r²SCAN run on W on Ru's site in amorphous Ru46W28N26, mean over sites (remark: not checked against measurements; a learned potential made the glass; only 1 site gave a value; sites were chosen for an easy hop of the host's atom) finished: dopant–vacancy pair binding energy, adjacent Ru vacancy, positive if attractive = 0.04 eV, activation energy of the vacancy hop relative to that of Ru itself (difference in barriers minus vacancy binding) = -0.55 eV